Simulation summary

compound & space group & case & theory & net spin moment [μ_B/atom] \\
\hline
CoPdNi4 & P3m1 & (11-20) surface, 3.8 Å film & r2SCAN & 0.93 \\